Compound	Space group	System	Theory	Remark	Result
MoP (molybdenum phosphide)	#156	neutral Mo vacancy, supercell size: 36 atoms, chemical potential limit: P-rich	LDA	doubtful: it includes the strain energy of another functional's geometry	defect formation energy 1.16 eV
Zn2Hg2Cd3Te7	#160	Sb substitutional on Te (site 3 of 7), dopant: Sb, 14.3%	PBE	doubtful	net spin moment of the cell 0.092 μB; largest spin moment on one atom 0.029 μB
NiCoSi4	#123	neutral Co vacancy, 24-atom host supercell, chemical potentials taken from the elemental phases	PBE	-	defect formation energy 3.09 eV
Ti2N2O	#36	neutral N self-interstitial, 30-atom host supercell, chemical potentials taken from the elemental phases	PBE	-	defect formation energy 2.46 eV